Calculated properties

Crystal & Symmetry & Method & Heat of formation [eV/atom] \\
\hline
Cu2SeS3 & P21 & r2SCAN+rVV10 & -0.18 \\
Ba$_2$FeSbS$_5$ & Pnma, #62 & r2SCAN+rVV10 & -1.43 \\
RbTaN$_2$ & Pna2$_1$, #33 & r²SCAN & -1.11 \\
Li$_2$CuAlSi$_2$ & P$\bar{4}$m2, #115 & r²SCAN & -0.06 \\
MgFe2AlN4 & I-4 & r²SCAN & -0.57 \\
Pr$_2$MgSn$_4$ & Pnma, #62 & PBEsol & -0.58 \\
Fe$_3$Co$_9$Si$_4$ & Cmmm, #65 & r²SCAN & -0.38 \\
Ra$_2$CuO$_3$ & Cmcm, #63 & r2SCAN+U & -2.01 \\
TiVOs$_6$B$_{16}$ & R3m, #160 & r²SCAN & -0.35 \\
1T-VSe$_2$ & - & r2SCAN+rVV10 & -0.84 \\
HgTe$_6$ & C2, #5 & r²SCAN & -0.04 \\
YAlSi & P6$_3$/mmc, #194 & r²SCAN & -0.65 \\